Simulation summary

crystal; symmetry; system; theory; result
NbMoSSe3; P3m1; -; rVV10; formation energy per atom -0.8 eV/atom
Zr3Au2Ga; P4/mmm; -; PET-OMat-S (machine-learned potential); "elastic modulus C44 68.27 GPa; ν (Hill average) 0.380; longitudinal wave speed cL in a polycrystal 3.878 km s⁻¹; aggregate shear-wave velocity VS 1.708 km s⁻¹; Debye temperature from elastic wave velocities 213.8 K"
Cs2Pb2I4ClBr; Amm2; -; PBEsol; CBM effective mass 0.18 mₑ
AgSn2Te3; Immm; +1% uniaxial strain along [010]; LDA; "DOS near EF (about ±0.2 eV) 0.367 states/eV per atom; E(ε) − E(0) 1.039 meV/atom; σ (uniaxial, tension positive) 1.131 GPa"